P2Se3 (Cm) was studied in vdW-DF3-opt2, where its net spin moment equals 0.00 Bohr magnetons per atom.